Task: estimate the r²SCAN result for Na on Al's site in α-Al2O3 [R-3c] (in its lowest form at each charge) (remark: the supercell may bias an open shell's anisotropy; not checked against measurements).
Answer: slope of the formation energy with tensile biaxial strain in the (001) plane (charge 0) -207 meV/%, slope of the formation energy with tensile strain under uniaxial stress along [100] (charge 0, minimum over orientations) -87 meV/% and slope of the formation energy with tensile strain under uniaxial stress along [100] (charge 0, maximum over orientations) -54 meV/%

Q: What does r²SCAN give for Br_{O} in monoclinic HfO2 [P2_1/c] (lowest formation energy configuration for each q) (remark: the supercell may bias an open shell's anisotropy; not checked against measurements)?
A: The slope of the formation energy with tensile biaxial strain in the (001) plane (charge 0) is -306 meV/% and the slope of the formation energy with tensile strain under uniaxial stress along [100] (charge 0) is -51 meV/%.

Q: What does HSE give for the Al_{Ga}-N_{O} associate in InGaZnO4 [P2/m] (cation-ordered supercell, global-minimum configuration found per charge state) (remark: the supercell may bias an open shell's anisotropy; not checked against measurements)?
A: The slope of the formation energy with tensile biaxial strain in the (001) plane (charge +2, Fermi level at the valence band top) is 129 meV/% and the slope of the formation energy with tensile strain under uniaxial stress along [100] (charge +2, Fermi level at the valence band top) is -20 meV/%.